DFT results

formula & space group & system & method & remark & result \\
\hline
rocksalt TiN & Fm-3m, no. 225 & +3.6% uniaxial strain parallel to [001] & MEAM (force field) & - & elastic strain energy 20.88 meV/atom; σ_uniaxial (tensile > 0) 18.55 GPa \\
fluorite-type SrCl2 & - & +3% biaxial strain parallel to (001), zero out-of-plane strain & PET-OMat-S (machine-learned potential) & - & elastic strain energy 12.70 meV/atom; ⟨σ∥⟩ (tension positive) 2.174 GPa \\
2H-SiC & P6_3mc, no. 186 & +2.4% strain along [0001], no Poisson relaxation & PET-MAD-S 1.6 (machine-learned potential) & - & elastic strain energy 9.033 meV/atom; σ_uniaxial (tensile > 0) 11.49 GPa \\
WC-type TaN & - & +1.5% uniaxial strain parallel to [1-100] & PET-OMat-S (machine-learned potential) & - & elastic strain energy 4.308 meV/atom; σ_uniaxial (tensile > 0) 8.326 GPa \\
B1 BaTe & - & -0.75% uniaxial strain parallel to [001] & PET-MAD-S 1.6 (machine-learned potential) & - & elastic strain energy 0.534 meV/atom; σ_uniaxial (tensile > 0) -0.540 GPa \\
LiNO3 & R-3c & +1.6% biaxial strain in the (0001) plane & PBEsol & - & elastic strain energy 1.206 meV/atom; ⟨σ∥⟩ (tension positive) 1.859 GPa \\
InAl2NAs2 & I-4m2, no. 119 & +1% (001) biaxial strain & r²SCAN & - & elastic strain energy 1.603 meV/atom; ⟨σ∥⟩ (tension positive) 1.378 GPa \\
AlBP2 & P3m1, no. 156 & +3% uniaxial strain parallel to [1-100] & PBE & - & elastic strain energy 7.548 meV/atom; σ_uniaxial (tensile > 0) 4.916 GPa \\
rutile SnO2 & - & -1.5% biaxial strain parallel to (001), zero out-of-plane strain & MACE-MPA-0 (machine-learned potential) & - & elastic strain energy 6.612 meV/atom; ⟨σ∥⟩ (tension positive) -5.883 GPa \\
zincblende ZnS & F-43m, no. 216 & -1% uniaxial strain parallel to [111] & AM05 & - & elastic strain energy 0.745 meV/atom; σ_uniaxial (tensile > 0) -1.247 GPa \\
InGaP2 & P3m1, no. 156 & +2.4% uniaxial strain parallel to [0001] & PW91 & - & elastic strain energy 5.362 meV/atom; σ_uniaxial (tensile > 0) 3.110 GPa \\
BaMg2Sb2 & P-3m1, no. 164 & -1.6% (0001) biaxial strain & PET-OMAD-S+D3(BJ) (machine-learned potential) & - & elastic strain energy 3.850 meV/atom; ⟨σ∥⟩ (tension positive) -1.311 GPa \\
CuAu-ordered GaAlN2 & P-4m2 & +0.5% biaxial strain in the (001) plane & PBE+D3 & - & elastic strain energy 0.388 meV/atom; ⟨σ∥⟩ (tension positive) 1.328 GPa \\
fcc Ir & Fm-3m & -1.5% biaxial strain in the (001) plane & MEAM (force field) & - & elastic strain energy 13.37 meV/atom; ⟨σ∥⟩ (tension positive) -10.38 GPa \\
Ge2SiC & P-4m2 & +3% biaxial strain in the (001) plane, other dimensions held & PET-OMat-S (machine-learned potential) & - & elastic strain energy 20.24 meV/atom; ⟨σ∥⟩ (tension positive) 6.149 GPa \\
zincblende InP & F-43m, no. 216 & -0.75% uniaxial strain parallel to [001] & PET-OMat-S (machine-learned potential) & - & elastic strain energy 0.202 meV/atom; σ_uniaxial (tensile > 0) -0.357 GPa \\
wurtzite AlN & P6_3mc, no. 186 & +0.5% (10-10) biaxial strain & MEAM (force field) & - & elastic strain energy 0.491 meV/atom; ⟨σ∥⟩ (tension positive) 1.506 GPa \\
zincblende ZnSe & - & +2% biaxial strain parallel to (111), zero out-of-plane strain & PBE & - & elastic strain energy 7.623 meV/atom; ⟨σ∥⟩ (tension positive) 2.505 GPa \\
c-BN & - & +1.5% (001) biaxial strain & PET-OMat-S+D3(BJ) (machine-learned potential) & - & elastic strain energy 6.745 meV/atom; ⟨σ∥⟩ (tension positive) 12.26 GPa \\
zincblende AlAs & - & -2.4% biaxial strain parallel to (110), zero out-of-plane strain & GFN1-xTB (tight binding) & - & elastic strain energy 13.04 meV/atom; ⟨σ∥⟩ (tension positive) -4.228 GPa \\
ZnO & F-43m, no. 216 & -4.5% uniaxial strain parallel to [111] & revPBE & - & elastic strain energy 13.03 meV/atom; σ_uniaxial (tensile > 0) -6.878 GPa \\
antifluorite Li2S & - & +3% (110) biaxial strain & PET-MAD-S 1.6 (machine-learned potential) & - & elastic strain energy 8.050 meV/atom; ⟨σ∥⟩ (tension positive) 2.629 GPa \\
Zn2STe & P3m1, no. 156 & -3% biaxial strain parallel to (0001), zero out-of-plane strain & PBE & - & elastic strain energy 20.16 meV/atom; ⟨σ∥⟩ (tension positive) -4.332 GPa \\
KO3Br & R3m & +2.4% biaxial strain in the (0001) plane & r²SCAN & - & elastic strain energy 2.388 meV/atom; ⟨σ∥⟩ (tension positive) 1.003 GPa \\
Na2PtH4 & I4/mmm, no. 139 & +2% biaxial strain parallel to (001), zero out-of-plane strain & PET-OMAD-S (machine-learned potential) & - & elastic strain energy 1.995 meV/atom; ⟨σ∥⟩ (tension positive) 1.195 GPa \\
bcc Nb & - & +1.5% (001) biaxial strain & MACE-MPA-0 (machine-learned potential) & - & elastic strain energy 5.603 meV/atom; ⟨σ∥⟩ (tension positive) 3.166 GPa \\
kotulskite (PdTe) & P63/mmc & +1.5% biaxial strain in the (0001) plane, other dimensions held & PET-MAD-S 1.6 (machine-learned potential) & - & elastic strain energy 6.767 meV/atom; ⟨σ∥⟩ (tension positive) 3.161 GPa \\
zincblende CdTe & F-43m, no. 216 & -0.5% (110) biaxial strain & Stillinger-Weber (force field) & - & elastic strain energy 0.298 meV/atom; ⟨σ∥⟩ (tension positive) -0.278 GPa \\
face-centered tetragonal In & - & +1.2% uniaxial strain parallel to [100] & PBEsol & doubtful: the k-mesh, or the interpolation on it, may be too coarse & elastic strain energy -0.355 meV/atom; σ_uniaxial (tensile > 0) -0.001 GPa \\
hexagonal Na3P & P63/mmc & -1% biaxial strain in the (0001) plane & r²SCAN & - & elastic strain energy 1.165 meV/atom; ⟨σ∥⟩ (tension positive) -0.789 GPa \\
CuAu-ordered GaAlAs2 & P-4m2, no. 115 & +1.2% (110) biaxial strain & GFN1-xTB (tight binding) & - & elastic strain energy 1.617 meV/atom; ⟨σ∥⟩ (tension positive) 0.925 GPa \\
SrZn2Sb2 & P-3m1 & +4.5% biaxial strain in the (0001) plane & PBEsol & - & elastic strain energy 30.20 meV/atom; ⟨σ∥⟩ (tension positive) 3.627 GPa \\